When cobalt on the gold site (CoAu) in AuAl2 (space group Fm-3m, no. 225) (rich limits set by the pure elements or spontaneous vacancies, ignoring other compounds) is calculated with r2SCAN (remark: not checked against measurements), the heat of solution of bulk cobalt at the Au-rich limit is 0.64 eV and the heat of solution of bulk cobalt at the Al-rich limit is -0.81 eV. When Au on Ir's site in IrSi (space group Pnma) (rich limits set by the pure elements or spontaneous vacancies, ignoring other compounds) is calculated with RPBE on r2SCAN geometries (remark: not checked against measurements), the heat of solution of bulk gold at the Ir-rich limit is 1.03 eV and the heat of solution of bulk gold at the Si-rich limit is -0.30 eV. When amorphous HfAl2O5 with one added Ir atom (charge +1, Fermi level at mid-gap, mean over cells' lowest sites) is calculated with DD-PBE0 on r2SCAN geometries (remark: not checked against measurements; a learned potential made the glass; the glass settled further in some cells), the solution energy relative to a free iridium atom is -4.20 eV. We ran r2SCAN+rVV10 on one H2O molecule in amorphous CaMgSi2O6 (at one cell's lowest site, centred 2.38 Å from the nearest atom of the undisturbed glass, closest contact H to O 1.68 Å) (remark: not checked against measurements; a learned potential made the glass; bonds of the glass change; for the intact gas, which may also react with the glass) and found that its solution energy (relative to the free gas, negative if bound) is -1.33 eV and its ΔZPE of dissolution is 0.11 eV. We ran PBEsol on r2SCAN geometries on K on Si's site in Ti5Si3 (space group P63/mcm) (remark: not checked against measurements) and found that its solution energy of K relative to bulk K and bulk Si is 7.98 eV. We ran r2SCAN+rVV10 on one NH3 molecule in silicon-rich hydrogenated amorphous silicon nitride (SiN:H) with 13% H (modelled as Si52N56H16) (at one cell's lowest site, centred 2.41 Å from the nearest atom of the undisturbed glass, closest contact H to H 2.11 Å) (remark: not checked against measurements; the glass is a bond-switching model; for the intact gas, which may also react with the glass) and found that its solution energy (relative to the free gas, negative if bound) is -0.48 eV and its ΔZPE of dissolution is 0.08 eV. We ran RPBE on rescaled r2SCAN geometries on sulfur at an interstitial site (S_i) in NbAl3 (space group I4/mmm, no. 139) (most stable site, S next to 3 Al and 2 Nb, S taken from H2S with release of H2) (remark: not checked against measurements) and found that its solution energy without ZPE correction is 3.94 eV and its E_sol incl. r2SCAN ZPE is 3.89 eV. When sulfur at an interstitial site (S_i) in ZrN (space group Fm-3m, no. 225) (most stable site, S takes a site of N and pushes that atom out, S next to 6 Zr, host N displaced off the lattice sites, S taken from S2 gas) is calculated with r2SCAN+rVV10 on rescaled r2SCAN geometries (remark: not checked against measurements; the lowest interstitial has a host atom off its site, which may take a high barrier to reach; in the undisturbed crystal it would dissolve less, bind to vacancies much more strongly and perhaps move faster; the small cell strains the interstitial, raising its energy), the solution energy without ZPE correction is 4.32 eV and the E_sol incl. r2SCAN ZPE is 4.37 eV. We ran optB86b-vdW on r2SCAN geometries on rhodium on the silicon site (RhSi) in MoSi2 (space group I4/mmm, no. 139) (remark: not checked against measurements; may not be converged with the cell's size) and found that its solution energy of Rh relative to bulk Rh and bulk Si is 2.45 eV. When amorphous HfAl2O5 with one added Co atom (charge +1, Fermi level at mid-gap, mean over cells' lowest sites) is calculated with r2SCAN (remark: not checked against measurements; a learned potential made the glass), the solution energy referenced to bulk Co is 0.93 eV and the solution energy relative to a free cobalt atom is -3.70 eV. When amorphous SiOₓ (x = 1.75) containing one interstitial Co atom (charge +2, Fermi level at mid-gap, mean over cells' lowest sites) is calculated with DD-PBE0 on r2SCAN geometries (remark: not checked against measurements; the glass is a bond-switching model), the solution energy relative to a free cobalt atom is 0.41 eV. We ran r2SCAN on magnesium on the silicon site (MgSi) in ZrSi2 (space group Cmcm, no. 63) (the lowest of the inequivalent sites) (remark: not checked against measurements) and found that its solution energy of Mg relative to bulk Mg and bulk Si is 0.57 eV. When osmium on the carbon site (OsC) in Ti3SiC2 (space group P63/mmc, no. 194) is calculated with r2SCAN (remark: not checked against measurements), the Os impurity formation energy, referenced to bulk Os and diamond is 6.53 eV. When indium on the carbon site (InC) in TiC (space group Fm-3m, no. 225) (rich limits set by the pure elements or spontaneous vacancies, ignoring other compounds) is calculated with RPBE on r2SCAN geometries (remark: not checked against measurements), the heat of solution of bulk indium at the Ti-rich limit is 5.58 eV and the heat of solution of bulk indium at the C-rich limit is 6.08 eV. We ran PBEsol on r2SCAN geometries on amorphous Pd80Si20 with one added Na atom (relaxed from the largest voids, mean over sites) (remark: not checked against measurements; a learned potential made the glass) and found that its solution energy referenced to bulk Na is 0.79 eV and its E_sol at the TS of the minimum-barrier hop (vs. bulk Na) is 1.75 eV. We ran RPBE on rescaled r2SCAN geometries on iodine at an interstitial site (I_i) in TiSi2 (space group Cmcm, no. 63) (most stable site, I takes a site of Si and pushes that atom out, I next to 6 Ti and 9 Si, host Si displaced off the lattice sites, I taken from I2 gas) (remark: not checked against measurements; the lowest interstitial has a host atom off its site, which may take a high barrier to reach; the small cell strains the interstitial, raising its energy) and found that its solution energy without ZPE correction is 8.50 eV and its E_sol incl. r2SCAN ZPE is 8.52 eV. When amorphous Y2Si2O7 with one added Ru atom (charge +4, Fermi level at mid-gap, mean over cells' lowest sites) is calculated with DD-PBE0 on r2SCAN geometries (remark: not checked against measurements; a learned potential made the glass), the solution energy relative to a free ruthenium atom is -1.27 eV. We ran r2SCAN+rVV10 on rescaled r2SCAN geometries on iodine at an interstitial site (I_i) in W (space group Pm-3n, no. 223) (most stable site, I next to 9 W, host W displaced off the lattice sites, I taken from I2 gas) (remark: not checked against measurements; the small cell strains the interstitial, raising its energy) and found that its solution energy without ZPE correction is 11.94 eV and its E_sol incl. r2SCAN ZPE is 11.97 eV. We ran PBEsol on r2SCAN geometries on an extra Ni atom in fluorosilicate glass (SiOF) with 7% F (charge +1, Fermi level at mid-gap, mean over cells' lowest sites) (remark: not checked against measurements; the glass is a bond-switching model) and found that its solution energy referenced to bulk Ni is 3.13 eV and its solution energy relative to a free nickel atom is -2.33 eV. When tantalum on the hafnium site (TaHf) in HfB2 (space group P6/mmm, no. 191) (rich limits set by the pure elements or spontaneous vacancies, ignoring other compounds) is calculated with PBEsol on r2SCAN geometries (remark: not checked against measurements; may not be converged with the cell's size), the heat of solution of bulk tantalum at the Hf-rich limit is 0.93 eV and the heat of solution of bulk tantalum at the B-rich limit is -2.31 eV. When iron on the nitrogen site (FeN) in Ta4N5 (space group I4/m, no. 87) (the lowest of the inequivalent sites) is calculated with optB86b-vdW on r2SCAN geometries (remark: not checked against measurements), the heat of solution of iron (references: bulk Fe, N2) is 3.38 eV. When amorphous Ru70Ta30 with one added Sb atom (relaxed from the largest voids, mean over sites) is calculated with r2SCAN (remark: not checked against measurements; a learned potential made the glass), the solution energy referenced to bulk Sb is 0.40 eV. We ran PBEsol on r2SCAN geometries on titanium on the niobium site (TiNb) in Nb2N (space group P-31m, no. 162) (rich limits set by the pure elements or spontaneous vacancies, ignoring other compounds) (remark: not checked against measurements) and found that its heat of solution of bulk titanium at the Nb-rich limit is -0.73 eV and its heat of solution of bulk titanium at the N-rich limit is -2.33 eV. We ran RPBE on r2SCAN geometries on amorphous W36Si14N50 with one added B atom (relaxed from the largest voids, mean over sites) (remark: not checked against measurements; a learned potential made the glass; the glass settled further at some sites) and found that its solution energy referenced to bulk B is -0.49 eV. We ran r2SCAN on r2SCAN+rVV10 geometries on one Kr atom in La2Si2O7 glass (at one cell's lowest site, centred 2.61 Å from the nearest atom of the undisturbed glass, closest contact Kr to O 2.85 Å) (remark: not checked against measurements; a learned potential made the glass) and found that its solution energy (relative to the free gas, negative if bound) is 0.75 eV. When rhenium at an interstitial site (Re_i) in HfC (space group Fm-3m, no. 225) is calculated with r2SCAN (remark: not checked against measurements), the solution energy of Re relative to bulk Re is 10.04 eV. We ran r2SCAN on chromium on the tungsten site (CrW) in WN (space group Pm-3m, no. 221) (remark: not checked against measurements) and found that its solution energy of Cr relative to bulk Cr and bulk W is 0.50 eV. When zinc on the molybdenum site (ZnMo) in MoN (space group Pnma, no. 62) is calculated with PBEsol on r2SCAN geometries (remark: not checked against measurements; the perfect host can distort, which makes this less sure), the solution energy of Zn relative to bulk Zn and bulk Mo is 1.54 eV. When zirconium on the aluminum site (ZrAl) in PtAl2 (space group Fm-3m, no. 225) is calculated with PBEsol on r2SCAN geometries (remark: not checked against measurements), the solution energy of Zr relative to bulk Zr and bulk Al is 0.50 eV. When an extra tungsten atom in porous organosilicate glass (SiCOH) with a 2:3 methyl-to-Si ratio (charge +1, Fermi level at mid-gap, mean over cells' lowest sites) is calculated with DD-PBE0 on r2SCAN geometries (remark: not checked against measurements; the glass is a bond-switching model; this method may prefer other sites), the solution energy relative to a free tungsten atom is -2.13 eV. When amorphous In2O3 with one added Sn atom (charge +4, Fermi level at mid-gap, mean over cells' lowest sites) is calculated with r2SCAN+rVV10 on r2SCAN geometries (remark: not checked against measurements; a learned potential made the glass), the solution energy referenced to bulk Sn is -4.53 eV and the solution energy relative to a free tin atom is -7.92 eV. When vanadium on the titanium site in TiSi (space group Pnma, no. 62) (rich limits set by the pure elements or spontaneous vacancies, ignoring other compounds) is calculated with r2SCAN (remark: not checked against measurements), the heat of solution of bulk vanadium at the Ti-rich limit is 0.86 eV and the heat of solution of bulk vanadium at the Si-rich limit is -0.75 eV.